Computed values

NpSn3 [#123], (100) in-plane biaxial strain of +1.5%
functional: DFT-r2SCAN
average DOS within approximately ±0.4 eV of the Fermi level: 0.897 states/eV per atom
largest on-site spin moment: 3.999 Bohr magnetons
experiment: unstrained NpSn3 (Pm-3m): ordered moment 0.28 μB (for Np)

MoGa [#141], in the unit cell of CrGa
functional: DFT-r2SCAN
average DOS within approximately ±0.4 eV of the Fermi level: 0.629 states/eV per atom

MnNi14Sn [#123]
functional: DFT-r2SCAN
average DOS within approximately ±0.4 eV of the Fermi level: 1.001 states/eV per atom
spin polarization P close to the Fermi level: -63.96 %
largest on-site spin moment: 3.723 Bohr magnetons

Cr4AlGa [P4/nmm]
functional: WC
average DOS within approximately ±0.4 eV of the Fermi level: 0.777 states/eV per atom

Ti2Co3Ge [#194]
functional: WC
average DOS within approximately ±0.4 eV of the Fermi level: 1.146 states/eV per atom

Nb3GeO6 [#182]
functional: DFT-r2SCAN
average DOS within approximately ±0.4 eV of the Fermi level: 0.443 states/eV per atom

Pt5Ni [P4/mmm], spins ferromagnetic
functional: DFT (LDA)
average DOS within approximately ±0.4 eV of the Fermi level: 1.579 states/eV per atom
spin polarization P close to the Fermi level: -5.89 %
largest on-site spin moment: 0.332 Bohr magnetons

Hf3SnSe7Te [#156]
functional: DFT (LDA)
average DOS within approximately ±0.4 eV of the Fermi level: 0.198 states/eV per atom